Calculated properties

DFT-r2SCAN predicts that TaB6 (space group P3m1) (no spin) has a cell volume per atom of 8.6 A^3/atom.

DFT-PBEsol gives Al3CoV4Ti2 (space group R-3m) a cell volume per atom of 13.7 A^3/atom.